{"formula": "ZrSb2", "sg": "P4/nmm", "xc": "DFT-r2SCAN", "density [g/cm³]": 7.53, "energy above competing phases [meV/atom]": 65, "cohesive energy [eV/atom]": 4.16, "states at Fermi level [per eV per atom]": 0.39}
{"formula": "CoGa3Ni2", "sg": "P-3m1", "xc": "DFT-r2SCAN", "largest atomic moment [μB]": 1.26, "magnetisation [T]": 0.00, "size of the spin polarisation at Fermi level [%]": 0.00, "lead of parallel spins over the best other order [meV per magnetic atom]": -9}
{"formula": "N7Si4Ta(110) slab", "sg": "F-43m", "xc": "DFT-r2SCAN", "ionization potential [eV]": 6.83}
{"formula": "SrMg2Te3", "sg": "Pnma", "xc": "r2SCAN+rVV10", "magnetic moment [μB/atom]": 0.00}